Computed values

When a (10-10) slab of hexagonal Ag5Se (No. 189) (d_slab = 13.1 Å) is calculated with PET-OMat-S (machine-learned potential), the surface energy is 0.5 J/m².